Computed values

PBE0@PBE run on cubic SrF2 (Fm-3m), (110) surface, 10.2 Å film finished: calculated smallest direct gap = 8.157 eV
HSE06@PBE run on (010) GeSiO4 surface (#14), 4.4 Å thick finished: calculated smallest direct gap = 4.826 eV